Calculated properties

r2SCAN on HSE06 geometries run on h-boron nitride [P6₃/mmc, hexagonal], Hᵢ-Hᵢ, at the measured lattice, charge +1, spin 1/2, about Cs symmetry, nucleus: B with 3 N at 1.44 to 1.45 Å, 3.03 Å from the atom with the most spin, mean of 2 alike (remark: this charge is never the stable one) finished: ¹¹B quadrupolar coupling constant C_Q = 3.69 MHz, Voronoi atomic spin population ρ = 0.002 electrons